Simulation summary

At the PET-OMat-S (machine-learned potential) level, Sc4Pd2Ag [R-3m] shows a bulk modulus B of 80 GPa.